* MnAu6Al [I4/mmm]: DFT (r2SCAN) dNN(Au–Al) 2.72 angstrom, dNN(Mn–Au) 2.72 angstrom, distance between nearest gold atoms 2.87 angstrom
* platinum zinc germanide (PtZnGe) [F4̄3m]: DFT (r2SCAN) dNN(Pt–Ge) 2.56 angstrom, dNN(Pt–Zn) 2.56 angstrom